Computed values

With PET-OMAD-S (machine-learned potential), we obtain for indium gallium nitride (In5GaN6) [P31m, no. 157] a bulk modulus of 137 GPa.
With Stillinger-Weber (force field), we obtain for Hg4S3Se [P3m1] a bulk modulus of 64 GPa.
Calculations on InCd3 intermetallic [Pm-3m, no. 221] (fixed NbCd3 cell) with DFT-PBE yield a bulk modulus of 101 GPa.
Calculations on lanthanum scandium nitride (LaSc3N4) [Cmmm, no. 65] (fixed YSc3N4 cell) with DFT-PBE yield a bulk modulus of 228 GPa.
With DFT-PBE, we obtain for TiNbC2 [P4/mmm] a bulk modulus of 280 GPa.
Calculations on Rh2NiCu2 intermetallic [Immm, no. 71] with SevenNet-0 (machine-learned potential) yield a bulk modulus of 200 GPa.
With PET-MAD-S 1.6+D3(BJ) (machine-learned potential), we obtain for indium nitride a bulk modulus of 143 GPa. Experimentally, InN (P63mc) has a bulk modulus of 125.5 GPa (wurtzite, fitted with unusually high pressure derivative 12.7, angle-dispersive X-ray diffraction).
Calculations on CuPt-ordered InGaSb2 with PET-OMat-S (machine-learned potential) yield a bulk modulus of 39 GPa.
Calculations on PtZn2 intermetallic [Fm-3m, no. 225] with DFT-PBE yield a bulk modulus of 104 GPa.
Calculations on yttrium scandium nitride (YSc2N3) [I4/mmm, no. 139] with PET-OMat-S (machine-learned potential) yield a bulk modulus of 173 GPa.
With PET-OMat-S+D3(BJ) (machine-learned potential), we obtain for palladium niobium sulfide (Pd3Nb2S8) [Pbam, no. 55] a bulk modulus of 38 GPa.
Calculations on C1 Cr1 N1 Ti1 [Pmmm, no. 47] with MACE-MPA-0 (machine-learned potential) yield a bulk modulus of 204 GPa.
Calculations on Ge1 Hf1 Si1 Zr1 [Pmma, no. 51] with MACE-MPA-0 (machine-learned potential) (remark: doubtful) yield a bulk modulus of 130 GPa.
With PET-MAD-S 1.6 (machine-learned potential), we obtain for As1 In2 N1 [P-4m2, no. 115] a bulk modulus of 86 GPa.
Calculations on Ge1 Ni3 Pd3 Si2 [P-6, no. 174] with PET-OMat-S (machine-learned potential) yield a bulk modulus of 173 GPa.
With r²SCAN+D3(BJ)-ATM+SOC, we obtain for wurtzite aluminum arsenide a bulk modulus of 78 GPa. As measured, AlAs (zincblende, F-43m) has a bulk modulus of 77 GPa.